Computed values

r2SCAN ΔSCF on r2SCAN+rVV10 geometries run on adsorbate-free Ru (0001) facet, surface Ru atom (bonded to H and 9 Ru; level with the adsorbate-free surface's top heavy atom; one of 3 alike) beside adsorbed atomic H, surface coverage 0.99 nm⁻² finished: ruthenium 3d5/2 electron binding energy below the Fermi level after calibration against a single experimental peak = 279.68 eV, EB(Ru 3d5/2) − EB(substrate Ru 3d5/2) = -0.31 eV, initial-state contribution to the substrate-referenced ruthenium 3d5/2 binding-energy shift = -0.25 eV, Ru 3d5/2 final-state shift vs. the substrate line = -0.06 eV